Simulation summary

According to r2SCAN+rVV10, C22H30N4O12Zn3 (P-1) has a C 2p orbital occupancy per atom of 2.6, a normalized first moment of the occupied C 2p projected density of states about the VBM of -5.35 eV, an O 2p orbital occupancy per atom of 4.8 and a normalized first moment of the occupied O 2p projected density of states about the VBM of -3.68 eV.

At the r2SCAN+U level, Np2Fr2O7 (C2/m) shows a Np 6d orbital occupancy per atom of 1.7, a normalized first moment of the occupied Np 6d projected density of states about the VBM of -3.25 eV, a Np 5f orbital occupancy per atom of 3.6, a normalized first moment of the occupied Np 5f projected density of states about the VBM of -1.54 eV, an O 2p orbital occupancy per atom of 4.5 and a normalized first moment of the occupied O 2p projected density of states about the VBM of -2.34 eV.